With PET-OMat-S (machine-learned potential), we obtain for YSc2InN4 (I-4m2) a V/N of 13 A^3/atom.
Calculations on RbGaF4 (I-4m2) (on the lattice of CsGaF4) with DFT (PBE) (remark: without LO-TO splitting) yield a highest Γ-point phonon frequency of 585 cm-1.
With vdW-DF2, we obtain for CrNbS2Se2 (P2/m) (-1.2% [010] uniaxial strain) an average DOS within approximately ±0.2 eV of the Fermi level of 0.367 states/eV per atom, a spin polarization near the Fermi level of 15.74 % and a largest local spin magnetic moment μ_spin of 2.631 μ_B.
Calculations on Cd5MgS5Se (P3m1) with HSE06@PBE yield a calculated E_g^dir of 1.900 eV.
Calculations on Sc2Ni2N3Cl3 (P-6m2) with DFT-LDA yield a largest local spin magnetic moment μ_spin of 0.805 μ_B.
With DFT (r2SCAN), we obtain for RuNi3SiGe3 (Pm) an average nearest-neighbor distance at the 10-coordinate Ru site of 2.609 Å.
With DFT (PBE), we obtain for TiSi2O6 (C222) (+2% biaxial strain in the (001) plane) a cell length a of 5.282 Å, a lattice parameter b of 9.681 Å, a length of lattice vector c of 5.708 Å, a ρ of 2.276 g/cm3, an average nearest-neighbor distance of 1.656 Å and a shortest center-to-vertex distance in the Si coordination polyhedron of 1.631 Å.
Calculations on Pt2GaSb (Pmn2_1) with MS2 (remark: doubtful: it includes the strain energy of another functional's geometry) yield a formation energy per atom of -0.5 eV/atom.